Computed values

Calculations on intermetallic Mg₁₄ZrBi in P-6m2, no. 187 with r²SCAN yield a ΔEf of -0.01 eV per atom. With r²SCAN, we obtain for CaLaMg14 in P-6m2 an unscreened Drude plasma frequency ħω_p of 3.20 eV, a lowest bare plasma energy over all polarisations of 2.32 eV, a lowest bulk plasmon energy of 10.66 eV, a plasmonic quality factor −ε1/ε2 at 633 nm of 1.9, a percentage of solar radiation absorbed by an opaque slab of 18 % and a T_vis of a 10 nm film of 28 %. With r²SCAN, we obtain for KV₂O₁₃I₃ in Ima2, no. 46 an average Bader charge of K of 0.92 e, an average Bader charge of V of 2.34 e, an average Bader charge of I of 2.73 e and an average Bader charge of O of -1.06 e. Calculations on FeInF3 in I4/mcm with HSE yield a largest magnitude of the magnetisation integrated over one Fe-centred atomic sphere of 3.45 μ_B.